Computed values

rev-vdW-DF2 gives an Au_V center in CV2 (P-3m1) (1 in 18) (remark: doubtful: it includes the strain energy of another functional's geometry) a substitution energy of 2.9 eV.